- monoclinic LiGaSiSe4 (Pc): HSEsol calculated smallest direct gap 3.44 eV, calculated band gap in the presence of spin-orbit coupling 3.23 eV, volumetric mass density 4.18 g cm⁻³, decomposition energy (negative if stable) 20 meV atom⁻¹
- GaZr3N5 (C2/m): r²SCAN calculated smallest direct gap 1.24 eV
- rhombohedral Ca3PaHf3TaO14 (R-3m): HSE calculated smallest direct gap 4.59 eV
- monoclinic Rb6Cu4Pd5S12 (C2/m): HSE calculated smallest direct gap 1.55 eV
- monoclinic AlPO4 (P2_1): HSE calculated smallest direct gap 7.44 eV
- monoclinic BaPdSc2O6 (P2_1/c): r2SCAN+rVV10 calculated smallest direct gap 1.75 eV
- tetragonal Be2ZnP2 (P-4m2): HSE calculated smallest direct gap 2.01 eV
- tetragonal SrTi2H6 (I4_1md): r²SCAN calculated smallest direct gap 0.47 eV
- triclinic WMoS8 (P1): r2SCAN+rVV10 calculated smallest direct gap 1.85 eV
- monoclinic MnRhZrO5 (P2_1/c): r2SCAN+U calculated smallest direct gap 0.38 eV
- rhombohedral Mg5VO6 (R-3m): HSE calculated smallest direct gap 3.33 eV
- monoclinic BiCo2GaO5 (P2_1/c): HSE06+D3 calculated smallest direct gap 3.07 eV, volumetric mass density 6.80 g cm⁻³
- SbAsS3 (P-1): HSE calculated smallest direct gap 2.33 eV, calculated band gap in the presence of spin-orbit coupling 2.29 eV; vs expt.: SbAsS3 (amorphous): optical gap 1.87 eV (film, 298 K, indirect allowed Tauc fit, after 532 nm laser illumination, optical transmission)
- SrGe2VO6 (Pbcn): r2SCAN+U calculated smallest direct gap 0.96 eV
- trigonal AlSiCN (P3m1): HSE calculated smallest direct gap 5.36 eV
- trigonal TiV2O4 (P-3m1): r2SCAN+U calculated smallest direct gap 1.33 eV
- trigonal AuGeNbO5 (P3): r²SCAN calculated smallest direct gap 0.36 eV
- monoclinic Cu3SiO4 (C2): HSE calculated smallest direct gap 1.43 eV, volumetric mass density 5.25 g cm⁻³, decomposition energy (negative if stable) 142 meV atom⁻¹
- orthorhombic CdZnS2 (Pmn2_1): HSE calculated smallest direct gap 2.51 eV, volumetric mass density 4.45 g cm⁻³, decomposition energy (negative if stable) 15 meV atom⁻¹
- HfWO5 (P-1): r2SCAN+rVV10 calculated smallest direct gap 3.51 eV
- orthorhombic RbAg(NO3)F (Pnn2): HSE calculated smallest direct gap 3.68 eV
- monoclinic Sn3O5 (P2/m): r2SCAN+rVV10 calculated smallest direct gap 1.32 eV
- Na2HfF6 (P-31m): HSE calculated smallest direct gap 9.74 eV
- Cr2Si5O12 (C2): r2SCAN+U calculated smallest direct gap 2.48 eV
- orthorhombic NaNiO2 (Pna2_1): HSE calculated smallest direct gap 3.37 eV, volumetric mass density 3.61 g cm⁻³; vs expt.: NaNiO2 (monoclinic low-temperature form, C2/m): density 4.72 g/cm³
- triclinic CuV3O8 (P-1): HSE calculated smallest direct gap 2.59 eV
- monoclinic KMnMoO4F (C2/c): HSE calculated smallest direct gap 4.23 eV, calculated band gap in the presence of spin-orbit coupling 4.21 eV
- trigonal ThZr2Se3S3 (P31m): HSE calculated smallest direct gap 2.35 eV, calculated band gap in the presence of spin-orbit coupling 1.93 eV
- rhombohedral PdTe6O13 (R-3): HSE06+D3 calculated smallest direct gap 3.37 eV, volumetric mass density 6.28 g cm⁻³, decomposition energy (negative if stable) 48 meV atom⁻¹
- orthorhombic CaSiO3 (Imma): HSE calculated smallest direct gap 5.99 eV
- orthorhombic Ba3P2F4 (C222_1): HSE calculated smallest direct gap 1.13 eV, calculated band gap in the presence of spin-orbit coupling 1.13 eV
- orthorhombic BaFe2O4 (Cmc2_1): HSE calculated smallest direct gap 4.69 eV